Calculated properties

NbSi₄Ti in F222, (110) face, d_slab = 8.3 Å | r²SCAN | DOS near EF (about ±0.2 eV) 0.424 states/eV per atom
Co₅Pd₂ in C2/m, (100) face, d_slab = 8.4 Å | MGGAC | DOS near EF (about ±0.2 eV) 0.791 states/eV per atom | spin polarization near EF -62.43 % | largest local spin magnetic moment μ_spin 2.135 μ_B
U2O2Te in I4/mmm | HISS (remark: doubtful) | DOS near EF (about ±0.2 eV) 0.806 states/eV per atom | spin polarization near EF 98.30 %
AgAl₂Cu₄, (100) film, thickness ≈ 8 Å, indices referred to the ordered cell, Ni substituted for the outermost Ag | optB88-vdW | DOS near EF (about ±0.2 eV) 0.344 states/eV per atom
Mo₂Ta₃W in P4/mmm, (101) face, d_slab = 12.1 Å | r²SCAN | DOS near EF (about ±0.2 eV) 0.854 states/eV per atom
Al₃Mn, (100) film, thickness ~9 Å, In replacing the outermost Al atoms | HISS | DOS near EF (about ±0.2 eV) 0.329 states/eV per atom | spin polarization near EF 21.10 % | largest local spin magnetic moment μ_spin 3.934 μ_B
Mg₂NiRhSb₂ in Ibam, (010) face, d_slab = 18.6 Å | HSE | DOS near EF (about ±0.2 eV) 0.384 states/eV per atom
ZrPd6Au2 in C2/m, (100) surface, 16.8 Å film | BLYP | DOS near EF (about ±0.2 eV) 0.491 states/eV per atom
PdPtSc₂, (110) film, thickness ~9 Å, Li replacing the outermost Pd atoms | GGA-PBEsol | DOS near EF (about ±0.2 eV) 0.865 states/eV per atom
CGe₄ in C2/m | GGA-PBEsol | DOS near EF (about ±0.2 eV) 0.073 states/eV per atom | isotropic shear modulus μ (Hill approximation) 65.48 GPa | Hill Young's modulus EH 158.9 GPa | Hill-averaged Poisson ratio 0.213 | Vickers hardness HV from an empirical formula 9.888 GPa | speed of sound (longitudinal, polycrystalline) 5.663 km s⁻¹
MnTiW₂ in F4̄3m, (110) face, d_slab = 4.3 Å | HSE | DOS near EF (about ±0.2 eV) 0.512 states/eV per atom
HfSe₂TaTe₂ in Cm | r2SCAN+D3(BJ) | DOS near EF (about ±0.2 eV) 0.434 states/eV per atom
La2PtPd in R-3m, (11-20) surface, 6.3 Å film | r2SCAN+SOC | DOS near EF (about ±0.2 eV) 0.624 states/eV per atom
CuIn₄Pt₂ in R3̄m | r²SCAN | DOS near EF (about ±0.2 eV) 0.422 states/eV per atom
Co₃PdTi₄ in R3̄m, (112̄0) face, d_slab = 4.2 Å | r²SCAN (remark: doubtful) | DOS near EF (about ±0.2 eV) 0.694 states/eV per atom | spin polarization near EF 1.05 % | largest local spin magnetic moment μ_spin 1.192 μ_B
Pt₂ScSrZn in I4̄m2, (100) face, d_slab = 8.3 Å | r2SCAN+SOC | DOS near EF (about ±0.2 eV) 0.446 states/eV per atom
Al₂HfIr in Cmcm, (010) face, d_slab = 19.1 Å | GGA-PBEsol | DOS near EF (about ±0.2 eV) 0.367 states/eV per atom
CaGe₆Ni₄ in I4̄2m, (001) face, d_slab = 8.7 Å | r2SCAN+SOC | DOS near EF (about ±0.2 eV) 0.410 states/eV per atom
HfTi4C5 in C2/m | r²SCAN | DOS near EF (about ±0.2 eV) 0.131 states/eV per atom
HfTe in P6̄m2, (112̄0) face, d_slab = 11.1 Å | GGA-PBEsol | DOS near EF (about ±0.2 eV) 0.449 states/eV per atom
Fe₃Ga₂, (10-11) film, thickness ~8 Å, Mo replacing the outermost Fe atoms | GGA-PBEsol | DOS near EF (about ±0.2 eV) 0.900 states/eV per atom | spin polarization near EF 6.13 % | largest local spin magnetic moment μ_spin 1.908 μ_B
CuIrMg₃ in Cmcm | GGA-PBEsol | DOS near EF (about ±0.2 eV) 0.410 states/eV per atom | isotropic shear modulus μ (Hill approximation) 27.60 GPa | Hill Young's modulus EH 73.21 GPa | Hill-averaged Poisson ratio 0.326 | speed of sound (longitudinal, polycrystalline) 3.979 km s⁻¹ | transverse wave speed cT in a polycrystalline solid 2.020 km s⁻¹
CIrV₂, (11-20) film, thickness: approx. 7 Å, indexing: ordered cell | HSE | DOS near EF (about ±0.2 eV) 0.525 states/eV per atom
Al₂AuBaGe in I4mm, (100) face, d_slab = 13.3 Å | SOGGA | DOS near EF (about ±0.2 eV) 0.448 states/eV per atom
AlCo₃Si₅ in C2/c, (100) face, d_slab = 11.4 Å | DFT-LDA | DOS near EF (about ±0.2 eV) 0.499 states/eV per atom
Pd4P in I41/a, (110) surface, 3.6 Å film | GGA-PBEsol | DOS near EF (about ±0.2 eV) 0.592 states/eV per atom
AgCo₅Ti₄ in P4/mmm, (110) face, d_slab = 8.4 Å | r2SCAN+rVV10 | DOS near EF (about ±0.2 eV) 0.679 states/eV per atom
LaIrSn in P-62m | SG4 | DOS near EF (about ±0.2 eV) 0.652 states/eV per atom
Ti4MoNi in P4/mmm | mBEEF | DOS near EF (about ±0.2 eV) 1.441 states/eV per atom
Ag₂AlCu₃ in P2/m | GGA-PBEsol | DOS near EF (about ±0.2 eV) 0.281 states/eV per atom | isotropic shear modulus μ (Hill approximation) 44.47 GPa | Hill Young's modulus EH 120.4 GPa | Hill-averaged Poisson ratio 0.353 | speed of sound (longitudinal, polycrystalline) 4.730 km s⁻¹ | transverse wave speed cT in a polycrystalline solid 2.252 km s⁻¹
Cu₈Rh in I4/mmm, (110) face, d_slab = 10.7 Å | r²SCAN | DOS near EF (about ±0.2 eV) 0.431 states/eV per atom
Ge₂PdSr₂ in C2/m | GGA-PBEsol | DOS near EF (about ±0.2 eV) 0.543 states/eV per atom | isotropic shear modulus μ (Hill approximation) 24.72 GPa | Hill Young's modulus EH 63.56 GPa | Hill-averaged Poisson ratio 0.285 | speed of sound (longitudinal, polycrystalline) 3.820 km s⁻¹ | transverse wave speed cT in a polycrystalline solid 2.093 km s⁻¹